## 30 µm, 2×10¹⁵ cm⁻³ doped 3C-GaN drift region
VASP (PBE) results
breakdown voltage (BV): 1920 V
log₁₀ tunnelling current density at breakdown: -6.47 A/cm²
e⁻ drift velocity at breakdown: 1.31 10⁷ cm/s
ionization threshold energy of holes: 2.93 eV

## 1.6 µm of AlGaAsP, doped to 1e15 cm⁻³
VASP (PBE) results
breakdown voltage (BV): 65.9 V
electron-initiated impact ionisation threshold: 2.73 eV

## 20 µm of 3C-C, doped to 4e15 cm⁻³
Quantum ESPRESSO (PBE) results
breakdown voltage (BV): 2700 V
field giving 10⁴ impact ionizations per electron per centimeter: 5.72 MV/cm
ionization threshold energy of holes: 6.30 eV

## 5-µm-thick zinc-blende AlGaN$_2$ doped at 1 × 10¹⁷ cm⁻³
VASP (mBJ) results
breakdown voltage (BV): 655 V
peak electric field at breakdown: 5.19 MV/cm
log₁₀ tunnelling current density at breakdown: -5.85 A/cm²
ionization threshold energy of holes: 5.30 eV

## InP (1 µm, 1e15 cm⁻³ doping)
VASP (mBJ) results
breakdown voltage (BV): 49.3 V
log₁₀ tunnelling current density at breakdown: -18.6 A/cm²
electric field for a hole ionisation coefficient of 10⁴ cm⁻¹: 0.437 MV/cm

## 20 µm of 3C-SiC, doped to 5e15 cm⁻³
Quantum ESPRESSO (PBE) results
breakdown voltage (BV): 586 V
peak electric field at breakdown: 1.01 MV/cm
field giving 10⁴ impact ionizations per electron per centimeter: 1.01 MV/cm
e⁻ drift velocity at breakdown: 1.54 10⁷ cm/s

## 1.06 µm thick GaAs layer with a doping concentration of 3 × 10¹⁶ cm⁻³
VASP (mBJ) results
breakdown voltage (BV): 30.0 V
log₁₀ tunnelling current density at breakdown: -17.8 A/cm²
e⁻ drift velocity at breakdown: 0.509 10⁷ cm/s
electric field for a hole ionisation coefficient of 10⁴ cm⁻¹: 0.341 MV/cm

## 5 µm of 3C-BP, doped to 2e15 cm⁻³
VASP (PBE) results
breakdown voltage (BV): 258 V
peak electric field at breakdown: 0.614 MV/cm
field giving 10⁴ impact ionizations per electron per centimeter: 0.759 MV/cm
e⁻ drift velocity at breakdown: 1.35 10⁷ cm/s

## Ga$_2$AsP (1 µm, 1e15 cm⁻³ doping)
VASP (mBJ) results
breakdown voltage (BV): 47.0 V
electric field for a hole ionisation coefficient of 10⁴ cm⁻¹: 0.468 MV/cm